non-crystalline In–Ga–Zn oxide with [In]:[Ga]:[Zn] = 1:2:1, H atom (neighbours Zn at 1.73 Å (which has 3 O), In at 1.97 Å (5 O); nearest O at 2.78 and 2.81 Å) at an O vacancy holding one H (charge -1; as H on metal; the missing O was bonded to 1 In, 2 Ga and 1 Zn; nearest metals Zn at 1.8 Å, In at 2.2 Å, Ga at 2.4 Å, Ga at 3.1 Å and Zn at 3.4 Å)
functional: LAK on r2SCAN geometries
remark: such values missed their lab check, which had only other elements; a learned potential made the glass; it may ionize in a larger cell; metals trap two of the electrons, and in HSE06 such forms are almost never as stable as charge +1
²H quadrupolar coupling constant (C_Q): 0.052 MHz
EFG asymmetry parameter η: 0.25

non-crystalline In–Ga–Zn oxide with [In]:[Ga]:[Zn] = 1:3:2, H atom (of a hydroxyl; nearest O at 0.983 and 1.83 Å; its O has Ga at 1.85 Å (which has 4 O), Zn at 2.00 Å (3 O)) at interstitial H (charge -1; as a hydroxyl; nearest metals Ga at 2.5 Å, Zn at 2.5 Å, Ga at 2.6 Å, In at 3.0 Å and Zn at 3.4 Å)
functional: LAK on r2SCAN geometries
remark: such values missed their lab check, which had only other elements; a learned potential made the glass; metals trap two of the electrons, and in HSE06 such forms are almost never as stable as charge +1
²H quadrupolar coupling constant (C_Q): 0.238 MHz
EFG asymmetry parameter η: 0.07

non-crystalline In–Ga–Zn oxide with [In]:[Ga]:[Zn] = 1:1:2, H atom (neighbours Zn at 1.65 Å (which has 3 O), In at 1.90 Å (4 O); nearest O at 2.77 and 2.78 Å) at an O vacancy holding one H (charge +1; as H on metal; the missing O was bonded to 1 In and 3 Zn; nearest metals Zn at 1.8 Å, In at 2.1 Å, Zn at 2.3 Å, Zn at 2.5 Å and Zn at 3.6 Å)
functional: LAK on r2SCAN geometries
remark: such values missed their lab check, which had only other elements; a learned potential made the glass
²H quadrupolar coupling constant (C_Q): 0.056 MHz
EFG asymmetry parameter η: 0.50

InGaZnO<sub>4</sub> in the amorphous state, H atom (neighbours Ga at 1.60 Å (which has 3 O), In at 2.39 Å (5 O); nearest O at 2.83 and 2.85 Å) at an O vacancy holding two H (charge +2; as one H on metal and a hydroxyl; the missing O was bonded to 1 In, 1 Ga and 1 Zn; nearest metals Ga at 1.8 Å, In at 2.4 Å, Zn at 2.5 Å, Zn at 3.0 Å and Ga at 3.6 Å)
functional: DFT (r2SCAN)
remark: such values missed their lab check, which had only other elements; a learned potential made the glass
²H quadrupolar coupling constant (C_Q): 0.066 MHz
EFG asymmetry parameter η: 0.12

non-crystalline In–Ga–Zn oxide with [In]:[Ga]:[Zn] = 3:2:1, H atom (of a hydroxyl; nearest O at 0.984 and 1.89 Å; its O has Ga at 2.05 Å (which has 6 O), In at 2.26 Å (5 O), In at 2.54 Å (5 O)) at interstitial H (charge +1; as a hydroxyl; nearest metals Ga at 2.4 Å, In at 2.6 Å, Zn at 2.6 Å, Ga at 2.8 Å and In at 3.1 Å)
functional: LAK on r2SCAN geometries
remark: such values missed their lab check, which had only other elements; a learned potential made the glass
²H quadrupolar coupling constant (C_Q): 0.240 MHz
EFG asymmetry parameter η: 0.01

amorphous ternary oxide containing indium and zinc in a mole ratio of 5 to 1, H atom (neighbours Zn at 1.71 Å (which has 3 O), In at 1.79 Å (3 O); nearest O at 2.80 and 3.07 Å) at an O vacancy holding one H (charge +1; as H on metal; the missing O was bonded to 1 In and 2 Zn; nearest metals In at 1.8 Å, Zn at 2.1 Å, Zn at 2.7 Å, In at 3.6 Å and In at 3.6 Å)
functional: LAK on r2SCAN geometries
remark: such values missed their lab check, which had only other elements; a learned potential made the glass
²H quadrupolar coupling constant (C_Q): 0.081 MHz
EFG asymmetry parameter η: 0.13

amorphous In-Ga-Zn oxide (In:Ga:Zn = 4:1:1), H atom (neighbours In at 1.84 Å (which has 4 O), In at 1.94 Å (4 O); nearest O at 2.47 and 2.66 Å) at an O vacancy holding two H (charge 0; as two H on metals; the missing O was bonded to 4 In; nearest metals In at 2.2 Å, In at 2.2 Å, In at 2.2 Å, In at 2.3 Å and In at 3.7 Å)
functional: HSE06 on r2SCAN geometries
remark: such values missed their lab check, which had only other elements; a learned potential made the glass; includes a lasting rearrangement of the glass
²H quadrupolar coupling constant (C_Q): 0.068 MHz
EFG asymmetry parameter η: 0.29

amorphous In-Ga-Zn oxide (In:Ga:Zn = 2:3:1), H atom (neighbours Ga at 1.62 Å (which has 2 O), In at 2.08 Å (5 O), Zn at 2.25 Å (3 O); nearest O at 2.65 and 2.69 Å) at an O vacancy holding two H (charge 0; as two H on metals; the missing O was bonded to 2 In, 1 Ga and 1 Zn; nearest metals In at 1.8 Å, Ga at 2.1 Å, Zn at 2.4 Å, In at 2.4 Å and In at 3.4 Å)
functional: HSE06 on r2SCAN geometries
remark: such values missed their lab check, which had only other elements; a learned potential made the glass
²H quadrupolar coupling constant (C_Q): 0.071 MHz
EFG asymmetry parameter η: 0.31

non-crystalline In–Ga–Zn oxide with [In]:[Ga]:[Zn] = 2:1:1, H atom (of a hydroxyl; nearest O at 0.980 and 1.97 Å; its O has Ga at 2.03 Å (which has 5 O), In at 2.30 Å (4 O)) at interstitial H (charge -1; as a hydroxyl; nearest metals Ga at 2.4 Å, Ga at 2.7 Å, In at 2.7 Å, Ga at 2.8 Å and Ga at 3.1 Å)
functional: HSE06 on r2SCAN geometries
remark: such values missed their lab check, which had only other elements; a learned potential made the glass; the structure isn't a minimum in HSE06; it may ionize in a larger cell; metals trap two of the electrons, and in HSE06 such forms are almost never as stable as charge +1
²H quadrupolar coupling constant (C_Q): 0.252 MHz
EFG asymmetry parameter η: 0.05

amorphous ternary oxide containing gallium and zinc in a mole ratio of 1 to 1, H atom (of a hydroxyl; nearest O at 0.974 and 1.91 Å; its O has Ga at 1.97 Å (which has 5 O), Zn at 2.04 Å (5 O)) at interstitial H (charge -1; as a hydroxyl; nearest metals Ga at 2.4 Å, Zn at 2.4 Å, Ga at 2.7 Å, Ga at 2.8 Å and Ga at 2.8 Å)
functional: HSE06 on r2SCAN geometries
remark: such values missed their lab check, which had only other elements; a learned potential made the glass; metals trap two of the electrons, and in HSE06 such forms are almost never as stable as charge +1; includes a lasting rearrangement of the glass
²H quadrupolar coupling constant (C_Q): 0.261 MHz
EFG asymmetry parameter η: 0.10

non-crystalline In–Ga–Zn oxide with [In]:[Ga]:[Zn] = 5:1:3, H atom (of a hydroxyl; nearest O at 0.985 and 1.72 Å; its O has Zn at 2.04 Å (which has 5 O), In at 2.13 Å (6 O), In at 2.47 Å (4 O)) at interstitial H (charge -1; as a hydroxyl; nearest metals Zn at 2.4 Å, In at 2.5 Å, In at 2.6 Å, In at 2.9 Å and In at 3.1 Å)
functional: HSE06 on r2SCAN geometries
remark: such values missed their lab check, which had only other elements; a learned potential made the glass; it may ionize in a larger cell; metals trap two of the electrons, and in HSE06 such forms are almost never as stable as charge +1; includes a lasting rearrangement of the glass
²H quadrupolar coupling constant (C_Q): 0.236 MHz
EFG asymmetry parameter η: 0.07

amorphous ternary oxide containing indium and zinc in a mole ratio of 1 to 1, H atom (of a hydroxyl; nearest O at 0.990 and 1.66 Å; its O has Zn at 2.02 Å (which has 4 O), In at 2.21 Å (6 O), Zn at 2.27 Å (5 O)) at interstitial H (charge +1; as a hydroxyl; nearest metals Zn at 2.4 Å, In at 2.5 Å, Zn at 2.6 Å, In at 2.6 Å and In at 2.7 Å)
functional: HSE06 on r2SCAN geometries
remark: such values missed their lab check, which had only other elements; a learned potential made the glass
²H quadrupolar coupling constant (C_Q): 0.215 MHz
EFG asymmetry parameter η: 0.08